- Al₂Au₂Eu (P4/nmm): r2SCAN states at the Fermi level per eV per atom of its element (Eu 5d) 0.65, states at the Fermi level per eV per atom of its element (Eu 4f) 1.10, states at the Fermi level per eV per atom of its element (Au 5d) 0.091, states at the Fermi level per eV per atom of its element (Al 3p) 0.48
- Ga₂PtHf (Cmcm): r2SCAN states at the Fermi level per eV per atom of its element (Hf 5d) 0.63, states at the Fermi level per eV per atom of its element (Pt 5d) 0.19, states at the Fermi level per eV per atom of its element (Ga 4s) 0.018, states at the Fermi level per eV per atom of its element (Ga 4p) 0.14